electron-impact dissociative attachment of SiCl(NH2)2 gas forming Si(NH2)2 and Cl⁻ by B2GP-PLYP-D3(BJ)//ωB97X-D3(BJ) (remark: not checked against measurements) -> thermodynamic energy threshold E_thr at 0 K -0.76 eV
the gas-phase ion-pair formation e⁻ + SbOF2 → SbOF⁺ + F⁻ + e⁻ by r2SCAN-D4//ωB97X-D3(BJ) (remark: not checked against measurements) -> thermodynamic energy threshold E_thr at 0 K 10.12 eV
polar dissociation of an isolated HfOF2 molecule to HfOF⁺ and F⁻ by electron impact by CCSD(T)//ωB97X-D3(BJ) (remark: not checked against measurements) -> thermodynamic energy threshold E_thr at 0 K 10.74 eV
dissociative ionization of gaseous GaH(NH2)2 to GaH(NH2)⁺ + NH2 + 2e⁻ by electron impact by PBE0-D3(BJ)//ωB97X-D3(BJ) (remark: not checked against measurements) -> thermodynamic energy threshold E_thr at 0 K 10.56 eV